Calculated properties

[LAK] monoclinic ordered Ta0.5Nb1.5AsN (space group Cm, no. 8), under 3 GPa pressure: theoretical band gap = 0.00 eV